DFT results

## monoclinic P21/c Hf₀.₅Zr₀.₅O₂ with 3.12% cation-site Ca doping and 1.56% of O sites vacant for charge compensation, coherent with the (001) plane of the polar phase at +2% biaxial strain, in its own most stable orientation, one SQS supercell (Zr₁₆Hf₁₅CaO₆₃)
r2SCAN+rVV10 results
remark: not checked against measurements
mean static permittivity (at fixed strain): 18.2
static permittivity normal to the film (at fixed strain, with its long axis in the film's plane and its twofold axis in the film's plane): 20.5
mean optical permittivity: 4.65
lowest principal static permittivity (at fixed strain): 15.4
middle principal static permittivity (at fixed strain): 18.7
highest principal static permittivity (at fixed strain): 20.6

## t-Hf₀.₅Zr₀.₅O₂:Gd (P42/nmc) with 12.5% Gd on the cation sublattice and 3.12% charge-compensating V_O on the O sublattice, coherent with the (001) plane of the polar phase at -2% biaxial strain, in its own most stable orientation, one SQS supercell (Hf₁₄Zr₁₄Gd₄O₆₂)
DFT-LDA results
remark: the same calculation in r2SCAN+rVV10 missed its lab check; the tetragonal cell is distorted, and is tetragonal only on average; nearer to cubic than to tetragonal
mean static permittivity (at fixed strain): 26.3
static permittivity normal to the film (at fixed strain, with its fourfold axis along the film's normal): 24.7
lowest principal static permittivity (at fixed strain): 24.4
middle principal static permittivity (at fixed strain): 26.5
highest principal static permittivity (at fixed strain): 28.0

## anatase TiO2 with 2 Ca for Ti and 2 O vacancies in 8 formula units, lowest arrangement found, stress-free, space group P-1, the ideal anatase cell's axes a ≤ b, single domain at 0 K and fixed strain
DFT-LDA results
remark: the same calculation in r2SCAN+rVV10 missed its lab check; the anatase cell is probably only metastable; the anatase cell is partly reconstructed
mean static permittivity: 13.1
static permittivity along a: 12.8
static permittivity along b: 11.1
static permittivity along c: 15.4

## tetragonal (P42/nmc) Hf0.5Zr0.5O2 with La on 12.5% of the cation sites and compensating vacancies on 3.12% of the O sites, clamped to the polar phase's (001) plane at -2% biaxial strain, in its own lowest orientation, one quasi-random Hf14Zr14La4O62 cell
DFT (PBEsol) results
remark: the same calculation in r2SCAN+rVV10 missed its lab check; the tetragonal cell is distorted, and is tetragonal only on average
mean static permittivity (at fixed strain): 32.9
static permittivity normal to the film (at fixed strain, with its fourfold axis along the film's normal): 31.0
lowest principal static permittivity (at fixed strain): 28.7
middle principal static permittivity (at fixed strain): 32.8
highest principal static permittivity (at fixed strain): 37.3